DFT-PBEsol run on NiCuAl [P3m1] finished: frequency of the lowest Γ-point optical mode (negative values denote imaginary frequencies) = 110.6 cm-1
DFT-PBE run on In₃AlSb₂P₂ [Amm2] finished: frequency of the lowest Γ-point optical mode (negative values denote imaginary frequencies) = 36.95 cm-1
EAM (force field) run on TiAg [P4/nmm], cell parameters taken from TiCu finished: frequency of the lowest Γ-point optical mode (negative values denote imaginary frequencies) = 174.0 cm-1
DFT-PBE run on BaSrCdAs₂ [P3m1] finished: frequency of the lowest Γ-point optical mode (negative values denote imaginary frequencies) = 48.03 cm-1